compound, space group, system, theory, result, experimental value
NbTaC₂, P6̄m2, -, PET-OMat-S (machine-learned potential), frequency of the lowest Γ-point optical mode (negative values denote imaginary frequencies) 183.5 cm⁻¹, -
Pb₂GeS₃, P3̄m1, -, SevenNet-l3i5 (machine-learned potential), frequency of the lowest Γ-point optical mode (negative values denote imaginary frequencies) -74.38 cm⁻¹, -
KMgYN₂, P4̄m2, -, MACE-MPA-0 (machine-learned potential), frequency of the lowest Γ-point optical mode (negative values denote imaginary frequencies) 39.47 cm⁻¹, -
GeS, -, "two-dimensional (2D) nanosheet, +1.5% uniaxial strain along the shortest lattice vector, other dimensions fixed", SevenNet-0 (machine-learned potential), frequency of the lowest Γ-point optical mode (negative values denote imaginary frequencies) 59.09 cm⁻¹, -
pyrite-type PtP2, Pa-3, +1.5% biaxial strain in the (001) plane, DFT (PBEsol), frequency of the lowest Γ-point optical mode (negative values denote imaginary frequencies) 122.3 cm⁻¹; mean high-frequency relative permittivity 19.51; polarization-averaged long-wavelength refractive index 4.417, -
2H-WSe2, P63/mmc, -4.5% biaxial strain in the (0001) plane, PBE+D3(BJ), frequency of the lowest Γ-point optical mode (negative values denote imaginary frequencies) 29.00 cm⁻¹; mean high-frequency relative permittivity 13.58; polarization-averaged long-wavelength refractive index 3.685, "unstrained WSe2 (P63/mmc): refractive index = 4.5 (at 589 nm, only one index listed)"
NaLiFe₂O₄, P2/m, -, MACE-MPA-0 (machine-learned potential), frequency of the lowest Γ-point optical mode (negative values denote imaginary frequencies) 121.5 cm⁻¹, -
La₃ScO₆, P3m1, -, MACE-MPA-0 (machine-learned potential), frequency of the lowest Γ-point optical mode (negative values denote imaginary frequencies) -55.24 cm⁻¹, -
marcasite-type OsP2, Pnnm, +0.8% uniaxial strain along [010], r2SCAN meta-GGA, frequency of the lowest Γ-point optical mode (negative values denote imaginary frequencies) 156.5 cm⁻¹, -
zinc-blende SiGe, F-43m, +1.2% biaxial strain in the (110) plane, GFN1-xTB (tight binding), frequency of the lowest Γ-point optical mode (negative values denote imaginary frequencies) 316.7 cm⁻¹, -
GaB₃N₃P, Pmm2, -, GFN1-xTB (tight binding), frequency of the lowest Γ-point optical mode (negative values denote imaginary frequencies) -213.9 cm⁻¹, -
YPb₂TaO₆, P4/mmm, fixed ScPb₂TaO₆ cell, SevenNet-0 (machine-learned potential), frequency of the lowest Γ-point optical mode (negative values denote imaginary frequencies) -235.6 cm⁻¹, -
Al₂PSb, P3m1, [112̄0] axis strained uniaxially by -1.5%, PET-OMAD-S+D3(BJ) (machine-learned potential), frequency of the lowest Γ-point optical mode (negative values denote imaginary frequencies) 60.43 cm⁻¹, -
TaNbV₂O₁₀, P4, -, SevenNet-0 (machine-learned potential), frequency of the lowest Γ-point optical mode (negative values denote imaginary frequencies) 48.85 cm⁻¹, -
2H-AgGaO2, P63/mmc, -, DFT (PBE), frequency of the lowest Γ-point optical mode (negative values denote imaginary frequencies) 38.05 cm⁻¹, -
MoP, P6̄m2, -, DFT (PBEsol), frequency of the lowest Γ-point optical mode (negative values denote imaginary frequencies) 411.2 cm⁻¹, -